First-principles data

Fe2CoNi9 [P4/mmm] | PBEsol | density of states within about 0.4 eV of the Fermi level 1.093 states/eV per atom | spin polarisation near the Fermi level -66.37 % | largest spin moment on one atom 2.782 μB
TaNb2VN4 [Pmm2, no. 25], (001) biaxial strain, ε = +2% | r2SCAN+rVV10 | theoretical band gap 0.00 eV
HfTiS2Se2 [P2/m, no. 10] | r2SCAN+D3(BJ) | density 5.604 g/cm³ | mean distance to the nearest neighbour 2.498 Å | lattice constant a 5.977 Å | lattice constant b 3.585 Å | lattice constant c 6.204 Å | β of the conventional cell 91.35 °
TaW3S5Se3 [Cm], -1% biaxial strain in the (100) plane | r2SCAN+D3(BJ) | lattice constant a 25.79 Å | lattice constant b 3.227 Å | lattice constant c 5.589 Å | density 8.253 g/cm³ | mean distance to the nearest neighbour 2.435 Å | shortest distance from S to its first shell of neighbours 2.398 Å